At the r²SCAN level, an antimony substitutional on mercury (site 2 of 2) in orthorhombic CuHgSeBr (space group Pmma, orthorhombic) (substituted fraction x = 1/8) shows a substitution energy of 1.9 eV.
At the PET-OMat-S+D3(BJ) (machine-learned potential) level, a niobium substitutional on aluminum in wurtzite AlN (substituted fraction x = 1/24) shows a substitution energy of 3.7 eV.